Calculated properties

Calculations on SiGe [Imm2] with PET-MAD-S 1.6 (machine-learned potential) yield a volume of 21.4 Å3/atom.